## SiOCH model surface of methylated a-SiO₂ (2.8 Si-CH₃/nm², 1.4 OH/nm²), reaction O-H* + Ru(cymene)(chd) → O-Ru(cymene)(chd·H)* (Ru(cymene)(chd) = (1,3-cyclohexadiene)(p-cymene)ruthenium) at a full inhibitor layer of acetic acid (bound by AcOH + OH* → C2H3O2* + H2O; 0.7 per nm²), 1.45 nm² surface unit cell, gas-phase pressure of 10 Pa
transition-state theory on r2SCAN+rVV10 results
remark: not checked against measurements; from a constrained structure, not a true saddle; one patch of a glass that a learned potential made; the product can fall back, so it assumes a further step that takes 1 s; the slab may have a lower form; with estimated vibrations
log10 of the net rate per site in s⁻¹, ignoring competing reactions (150 °C): -18.0
log10 of the net rate per site in s⁻¹, ignoring competing reactions (250 °C): -15.5
log10 of the net rate per site in s⁻¹, ignoring competing reactions (350 °C): -15.3